Calculations on C2N4NbTa5 in Amm2 with optB86b-vdW (remark: doubtful: it includes the strain energy of another functional's geometry) yield a formation energy of -1.0 eV per atom.

Calculations on YZn3Al2 in P6/mmm with r2SCAN+SOC yield a formation energy of -0.3 eV per atom.

Calculations on AuGa5Zr3 in P-62m with LAK (remark: doubtful: it includes the strain energy of another functional's geometry) yield a formation energy of -0.5 eV per atom.

Calculations on OPoSr2 in P4/nmm with r2SCAN+D3(BJ) (remark: doubtful: it includes the strain energy of another functional's geometry) yield a formation energy of -2.4 eV per atom.

With WC, we obtain for Ag2MgSiTe4 in I-4 a formation energy of -0.2 eV per atom.

Calculations on Pb2STe4Zn3 in R3m with r2SCAN+rVV10+SOC yield a formation energy of -0.4 eV per atom.

Calculations on N4Ti3W in Cmm2 with PET-OMat-S (machine-learned potential) yield a formation energy of -1.3 eV per atom.

Calculations on C4Hf2MoZr in Pmmm with BEEF-vdW yield a formation energy of -0.7 eV per atom.

With WC, we obtain for AgCuHgSnS4 in I-4 a formation energy of -0.3 eV per atom.

With MS1, we obtain for Fe2MnPt3 in P4/mmm (remark: not the ground state; doubtful: it includes the strain energy of another functional's geometry) a formation energy of -0.3 eV per atom.

With DFT (r2SCAN), we obtain for AlSSeSn in Ima2 a formation energy of -0.7 eV per atom.

With PET-OMat-S (machine-learned potential), we obtain for GaMnPd2 in Fm-3m a formation energy of -0.5 eV per atom. As measured, it has a formation enthalpy of -218 kJ/mol (L21).

With hybrid DFT (HSE06), we obtain for Nb3Pd in Cmmm (remark: doubtful: it includes the strain energy of another functional's geometry) a formation energy of -0.2 eV per atom.

Calculations on GaPtV in F-43m with DFT (PBEsol) yield a formation energy of -0.4 eV per atom.

Calculations on Ge3Hf4SiTa4 in Amm2 with DFT (r2SCAN) yield a formation energy of -0.6 eV per atom.

Calculations on LaOPZn in P4/nmm with DFT (PBEsol) yield a formation energy of -1.9 eV per atom.

With DFT (r2SCAN), we obtain for La3YBi4 in Cmmm a formation energy of -1.3 eV per atom.

Calculations on Al4Ge2LaPt in R-3m with optPBE-vdW yield a formation energy of -0.7 eV per atom.

With PET-MAD-S 1.6 (machine-learned potential), we obtain for Br3Cs2HgI in Immm a formation energy of -1.5 eV per atom.

Calculations on AlFe2Ni2 in R-3m with optB86b-vdW yield a formation energy of -0.2 eV per atom.

Calculations on Br4Li2Sr in C2/m with DFT (PBEsol) yield a formation energy of -1.9 eV per atom.

With mBEEF, we obtain for Al5CuMo2 in P4/mmm (remark: doubtful: it includes the strain energy of another functional's geometry) a formation energy of -0.3 eV per atom.

With DFT (PBEsol), we obtain for Ca4GaInIr2N2 in I4/mmm a formation energy of -0.6 eV per atom.

Calculations on Co2Fe3 in C2/m with RPA@PBEsol (remark: doubtful: it includes the strain energy of another functional's geometry) yield a formation energy of -0.1 eV per atom.

Calculations on Ga4MgSr in P-6m2 with r2SCAN+SOC yield a formation energy of -0.4 eV per atom.

With rev-vdW-DF2, we obtain for Bi2Sr2Zn in Cmc21 (remark: doubtful: it includes the strain energy of another functional's geometry) a formation energy of -0.7 eV per atom.

Calculations on MgScPtCu in F-43m with r2SCAN+rVV10 yield a formation energy of -0.7 eV per atom.

With r2SCAN-L, we obtain for CaPb2S2SeSrTe in Pm a formation energy of -1.4 eV per atom.

With DFT (LDA), we obtain for AlCu2Ga3O8 in R-3m (remark: doubtful: it includes the strain energy of another functional's geometry) a formation energy of -1.9 eV per atom.

With DFT (PBEsol), we obtain for CoCuAl2 in P4/mmm a formation energy of -0.4 eV per atom.

With DFT (r2SCAN), we obtain for BaGeZn in P63/mmc a formation energy of -0.6 eV per atom.

Calculations on AlCuPdZn in F-43m with PET-OMat-S (machine-learned potential) yield a formation energy of -0.4 eV per atom.